Calculated properties

Calculations on P-4m2 AlInP2(100) [zincblende (110)] on I4/mmm Bi2O2Se(103) with r²SCAN+rVV10 with HSE06 band edges yield a band offset VBM(AlInP2) − VBM(Bi2O2Se) of 0.208 eV and a band offset CBM(AlInP2) − CBM(Bi2O2Se) of 1.45 eV.
With r²SCAN+rVV10, we obtain for SnO(001)/Zn2SnO4(001) [spinel (100)] a work of separation of 0.559 J/m2, a shortest film–substrate distance of 2.63 Å and an interface dipole of -0.570 eV.
Calculations on a bilayer with MoTe2 on top of WSe2 with r²SCAN+rVV10 with HSE06 band edges (remark: this method failed a lab check: barrier for holes) yield a band offset VBM(WSe2) − VBM(MoTe2) of -0.125 eV.
Calculations on Y4AlN3 (P63/mmc) with r²SCAN+rVV10 yield an adhesion energy per unit area on Cu(001) calculated with r2SCAN+rVV10 of 3.36 J/m2 and a ratio of work of adhesion to work of cohesion for the interface with Cu(001) (DFT, r2SCAN+rVV10) of 0.82.
Calculations on Cr3C(010)/Cu(111) with r²SCAN+rVV10 yield a work of separation of 4.50 J/m2, a shortest film–substrate distance of 2.41 Å and a Φ(Cr3C) − Φ(Cu) of -0.246 eV.
Calculations on TaS2(0001)/Ba3As14(011) with r²SCAN+rVV10 (remark: this method failed a lab check: work of separation) yield a work of separation of 0.461 J/m2.
Calculations on the Tm/InP(110) contact with r²SCAN yield a γ_int of -3.82 J/m2.
With r²SCAN+rVV10 with HSE06 band edges, we obtain for 1L-WSSe (Se side down) supported on Pb(100) (remark: this method failed a lab check: a barrier's change between two contacts, against spectra) a φ_Bn of 0.766 eV and a φ_Bp of 1.16 eV.
With r²SCAN+rVV10, we obtain for Ca3AsN(001)/Si(110), lattice match 2 a work of separation of 1.70 J/m2, a shortest film–substrate distance of 1.69 Å and an interface dipole of -3.19 eV.
With a dielectric-dependent hybrid + spin-orbit coupling, we obtain for LaLuO3/La0.5Bi0.5Ga0.25Lu0.75O3 on BaZr0.25Hf0.75O3(001) a band offset VBM(LaLuO3) − VBM(La0.5Bi0.5Ga0.25Lu0.75O3) of -0.167 eV, a calculated bandgap of LaLuO3 of 6.56 eV and a calculated bandgap of La0.5Bi0.5Ga0.25Lu0.75O3 of 4.21 eV.
Calculations on I41/a SrZnF4(101) on P-3m1 MgAl2C2(10-11) with r²SCAN+rVV10 yield a work of separation of 1.76 J/m2, a shortest film–substrate distance of 1.78 Å and an interface dipole of 0.509 eV.
Calculations on the Sb(0001)/rutile-type SnO2(100) interface with r²SCAN+rVV10 yield an interfacial distance of 2.33 Å.
With r²SCAN+rVV10, we obtain for In(110)/Pt2Ge3(001) a work of separation of 1.70 J/m2, a shortest film–substrate distance of 2.72 Å and a Φ(In) − Φ(Pt2Ge3) of -0.497 eV.
Calculations on R-3c MgCO3(10-14) on R-3c Cr2O3(10-11) with r²SCAN+rVV10 yield a work of separation of 1.09 J/m2, a shortest film–substrate distance of 1.88 Å and an interface dipole of -0.699 eV.
With r²SCAN+rVV10, we obtain for BaAgSb(10-12)/orthorhombic BiVO4(001) a work of separation of 1.18 J/m2, a shortest film–substrate distance of 2.39 Å and an interface dipole of -1.33 eV.
With r²SCAN+rVV10 with HSE06 band edges, we obtain for Re(10-10) deposited on Te3SeO8(001) (remark: this method failed a lab check: a barrier's change between two metals on one substrate) a φ_Bn of 3.02 eV and a φ_Bp of 0.897 eV.